Computed values

## L12 Pt3Zn (space group Pm-3m)
DFT-r2SCAN results
remark: doubtful
mean Fermi velocity: 4.115 10⁵ m/s